Calculated properties

Task: estimate the r2SCAN result for YIn3O6 in Pc.
Answer: formation energy referenced to the Pbcn phases of In2O3 and Y2O3 7.743 meV per atom

Task: estimate the r2SCAN result for Y5In3O12 in P1.
Answer: formation energy referenced to the Pbcn phases of In2O3 and Y2O3 2.379 meV per atom